Computed values

SevenNet-l3i5 (machine-learned potential) predicts that a (100) slab of ordered In0.75Ga0.25Te in I-42m (12.4 Å film) has a surface energy per unit area of 0.07 J/m².
PET-OMAD-S (machine-learned potential) gives Mg5Ag2Zn5 in Pm an arithmetic mean of the Voigt and Reuss shear moduli of 24.86 GPa and a Hill Young's modulus EH of 65.00 GPa.